Computed values

crystal; symmetry; method; result
Bi₃SbSe₆; P2₁/m; r2SCAN+rVV10; ΔH_f -0.4 eV atom⁻¹
Sr₃Sc₄O₉; R3; DD-r2SCANH with spin-orbit coupling; DD-r2SCANH minimum direct gap minus fundamental gap 0.05 eV
PbCl2-type BaBrCl; Pnma; PBEsol, with HSE06's band energies; "momentum relaxation time τ_m for holes 1 fs; hole mobility along the highest-mobility axis (full matrix elements) 1 cm2/V·s; magnitude of the Seebeck coefficient at a hole concentration of 10¹⁸ cm⁻³ in that model 670 μV/K; hole density-of-states effective mass (HSE06 bands) 5.61 m₀; electron weighted mobility μ_w (mobility × DOS mass^(3/2)) 6 cm2/V·s; hole weighted mobility μ_w (mobility × DOS mass^(3/2)) 8 cm2/V·s"
Na₂SO₃; P3̄; Boltzmann equation in r2SCAN; "proportion of κ_L due to wave-like phonon tunnelling at 300 K (Boltzmann equation, r2SCAN) 41.10 %; max/min LTC anisotropy at 300 K (DFT-r2SCAN + BTE) 1.46; lowest directional κ_L at 300 K (r2SCAN, phonon BTE) 0.87 W/mK; average phonon broadening relative to mode frequency at 300 K from the BTE with the r2SCAN functional 7.87 %; r2SCAN direction-averaged lattice thermal conductivity κ_L at 300 K 1.14 W/mK"